First-principles data

Crystal, Space group, System, Method, Remark, Result
hexagonal GeO₂, -, "S_O, spin state with total moment 1 μB for defect charge +1 and 0 μB for defect charge 0", r²SCAN, the same atoms are lower as another defect; such values missed their lab check, emission FWHM at 0 K for electron capture in charge state +1 0.50 eV
m-HfO₂, -, "Wᵢ, spin state with total moment 0 μB for defect charge +6 and 1 μB for defect charge +5", HSE06, an unsure charge correction; such values missed their lab check, emission FWHM at 0 K for electron capture in charge state +6 0.51 eV
beta-Si₃N₄, P6₃/m, "(v_N + C_N) complex, at N sites with 3 Si neighbors (average 1.74 Å) and 3 Si neighbors (average 1.74 Å), spin moment 1 μB in the -1 charge state and 0 μB in the -2 charge state, with the -1 charge state in a metastable structure", r²SCAN, the pair isn't bound at some charges; such values missed their lab check, emission FWHM at 0 K for electron capture in charge state -1 0.58 eV; luminescence band width at 0 K for capture of a hole by the defect with charge -2 0.55 eV
4H-SiC, P6₃mc, "(Sc_Si + P_C) complex, on the quasi-cubic site of C and the quasi-cubic site of Si, net spin 1 μB at charge +1 and 0 μB at charge 0", HISS, such values missed their lab check, emission FWHM at 0 K for electron capture in charge state +1 0.44 eV
zinc-blende GaP, F4̄3m, "Ag_Ga, spin state with total moment 1 μB for defect charge -1 and 0 μB for defect charge -2", r²SCAN, such values missed their lab check, emission FWHM at 0 K for electron capture in charge state -1 0.12 eV; luminescence band width at 0 K for capture of a hole by the defect with charge -2 0.11 eV
alpha-GaN, -, "(v_Ga + Mg_Ga) complex, spin state with total moment 2 μB for defect charge -2 and 1 μB for defect charge -3", HISS, the pair isn't bound at some charges; such values missed their lab check, emission FWHM at 0 K for electron capture in charge state -2 0.45 eV; luminescence band width at 0 K for capture of a hole by the defect with charge -3 0.43 eV
C, Fd-3m, "As on C's site next to interstitial H, net spin 1 μB at charge +1 and 0 μB at charge 0, in a metastable form at charge 0", HSE06, the pair isn't bound at some charges; such values missed their lab check, emission FWHM at 0 K for electron capture in charge state +1 0.36 eV; luminescence band width at 0 K for capture of a hole by the defect with charge 0 0.30 eV
HfZrO₄, Pc, "(Hᵢ + Mg_Hf) complex, net magnetization 1 μB (q = 0), 0 μB (q = -1), metastable geometry for q = 0", HISS, one charge is never the lowest (negative U); such values missed their lab check, emission FWHM at 0 K for electron capture in charge state 0 0.63 eV
low quartz (SiO₂), -, "(v_O + C_Si) complex, spin state with total moment 1 μB for defect charge -1 and 0 μB for defect charge -2", r²SCAN, it has rearranged away from the named sites; one charge would lose its carrier to a band; such values missed their lab check, luminescence band width at 0 K for capture of a hole by the defect with charge -2 0.62 eV
ZB GaAs, -, "Pd_Ga, spin state with total moment 3 μB for defect charge 0 and 2 μB for defect charge -1", r²SCAN, the spin is unsure; such values missed their lab check, emission FWHM at 0 K for electron capture in charge state 0 0.10 eV; luminescence band width at 0 K for capture of a hole by the defect with charge -1 0.10 eV
m-ZrO₂, -, "Pd_Zr, net magnetization 1 μB (q = -1), 0 μB (q = -2), metastable geometry for q = -2", HISS, a lower electronic state was found; such values missed their lab check, emission FWHM at 0 K for electron capture in charge state -1 0.58 eV
wurtzite AlN, P63mc, "Mg on Al's site next to a vacancy of Al, net spin 3 μB at charge -1 and 2 μB at charge -2", DD-r2SCAN, the spin is unsure; the pair isn't bound at some charges; such values missed their lab check, emission FWHM at 0 K for electron capture in charge state -1 0.51 eV; luminescence band width at 0 K for capture of a hole by the defect with charge -2 0.47 eV
sapphire (Al₂O₃), -, "As_O, spin state with total moment 1 μB for defect charge +4 and 0 μB for defect charge +3", HISS, it has rearranged away from the named sites; an unsure charge correction; such values missed their lab check, emission FWHM at 0 K for electron capture in charge state +4 0.68 eV; luminescence band width at 0 K for capture of a hole by the defect with charge +3 0.73 eV
diamond cubic Si, Fd-3m, "Pt on Si's site next to interstitial C, net spin 1 μB at charge +1 and 0 μB at charge 0, in a metastable form at charge +1", DD-r2SCAN, the same atoms are lower as another defect; the spin is unsure; such values missed their lab check, emission FWHM at 0 K for electron capture in charge state +1 0.10 eV
zircon-type HfSiO₄, -, "Si_Hf, spin state with total moment 1 μB for defect charge +1 and 0 μB for defect charge 0", DD-r2SCAN, the same atoms are lower as another defect; such values missed their lab check, emission FWHM at 0 K for electron capture in charge state +1 0.63 eV
cubic Sc2O3, Ia-3, "vacancy of O, net spin 0 μB at charge 0 and 1 μB at charge -1", DD-r2SCAN, such values missed their lab check, luminescence band width at 0 K for capture of a hole by the defect with charge -1 0.54 eV
hexagonal La2O3, P-3m1, "Ni on La's site, net spin 2 μB at charge -1 and 1 μB at charge -2, in a metastable form at charge -1", HISS, it has rearranged away from the named sites; such values missed their lab check, emission FWHM at 0 K for electron capture in charge state -1 0.49 eV
rutile SnO₂, P4₂/mnm, "Mg_Sn, spin state with total moment 1 μB for defect charge -1 and 0 μB for defect charge -2", DD-r2SCAN, such values missed their lab check, emission FWHM at 0 K for electron capture in charge state -1 0.55 eV
bixbyite In₂O₃, -, "(v_In + Mo_In) complex, 6-fold O-coordinated In site (mean distance 2.18 Å) and 6-fold O-coordinated In site (mean distance 2.19 Å), total magnetic moment 1 μB for q = +1 and 0 μB for q = 0", HISS, one charge is never the lowest (negative U); such values missed their lab check, emission FWHM at 0 K for electron capture in charge state +1 0.52 eV
monoclinic Ga₂O₃, -, "P_O, O site with 3 Ga ligands, mean bond length 1.87 Å, net spin moment 1 μB when the charge is +2 and 0 μB when it is +1, metastable geometry at charge +2", HISS, one charge is never the lowest (negative U); such values missed their lab check, emission FWHM at 0 K for electron capture in charge state +2 0.59 eV
bixbyite Y₂O₃, -, "Si_Y, Y site with 6 O ligands, mean bond length 2.28 Å, net spin moment 1 μB when the charge is 0 and 0 μB when it is -1, metastable geometry at charge -1", r²SCAN, one charge is never the lowest (negative U); a lower electronic state was found; one charge would lose its carrier to a band; the host also self-traps holes; such values missed their lab check, luminescence band width at 0 K for capture of a hole by the defect with charge -1 0.46 eV